SnTa₃ (space group Pm3̄n, cubic), Na replacing Ta (Na_Ta), 1 in 24; r2SCAN; substitutional energy: 2.26 eV
Sn₂Cu₄Sc₃ (space group P31m, trigonal), Fe replacing Cu (Fe_Cu) (9-fold site), 1 in 12; HSE06 (remark: doubtful: it includes the strain energy of another functional's geometry); substitutional energy: 0.95 eV
Sn₄Cu₃Ag₉ (space group Pm, monoclinic), Sb replacing Sn (Sb_Sn) (site 4 of 4), 1 in 8; SCAN+rVV10 (remark: doubtful: it includes the strain energy of another functional's geometry); substitutional energy: 0.08 eV
MoCuAl4 (space group P4/mmm), W substituting for Mo, 1 in 4; PBEsol; substitutional energy: 0.52 eV
IrRuZrSc (space group F4̄3m, cubic), W replacing Sc (W_Sc), 1 in 8; r2SCAN; substitutional energy: 3.39 eV
Ni₁₂Hf₂P₇ (space group P6̄, hexagonal), Ta replacing Hf (Ta_Hf) (15-fold site), 1 in 4; AM05 (remark: doubtful: it includes the strain energy of another functional's geometry); substitutional energy: 1.53 eV
MgCr3VS8 (space group R3m), Pb substituting for Cr, 1 in 6; HSE06 (remark: doubtful: it includes the strain energy of another functional's geometry); substitutional energy: 2.38 eV
Ta2N (space group P-31m), O substituting for N (site 2 of 2), 1 in 9; PBEsol; substitutional energy: -0.17 eV
SnZnSb₂ (space group I4̄2d, tetragonal), vanadium replacing Sn, 1 in 8; r2SCAN (remark: doubtful); substitutional energy: 0.98 eV
Ta2Ru (space group P-3m1), Ti substituting for Ta (next to 5 Ru and 3 Ta), 1 in 24; MACE-MPA-0 (machine-learned potential); substitutional energy: -0.47 eV
eta-Cr₃Nb₃C, W replacing Cr (W_Cr) (6-fold site), 1 in 12; optB88-vdW (remark: doubtful: it includes the strain energy of another functional's geometry); substitutional energy: 0.00 eV
Sc4RhPd2Ga (space group R-3m), Al substituting for Ga, 1 in 4; optPBE-vdW (remark: doubtful: it includes the strain energy of another functional's geometry); substitutional energy: 0.34 eV
WTaS₂Se₂, Sb replacing Se (Sb_Se) (next to 1 Ta and 2 W) in a sheet, 1 in 12; r2SCAN; substitutional energy: 2.02 eV
Zr₄O (space group R3̄, rhombohedral), Cl replacing O (Cl_O) (site 1 of 2), 1 in 6; LDA (remark: doubtful: it includes the strain energy of another functional's geometry); substitutional energy: 4.52 eV
L12 Cu₃Pt, Nb replacing Pt (Nb_Pt), 1 in 8; AM05 (remark: doubtful: it includes the strain energy of another functional's geometry); substitutional energy: 1.41 eV
Cu₃RhMg₄ (space group P4/mmm, tetragonal), Au replacing Rh (Au_Rh), 1 in 4; AM05 (remark: doubtful: it includes the strain energy of another functional's geometry); substitutional energy: -0.35 eV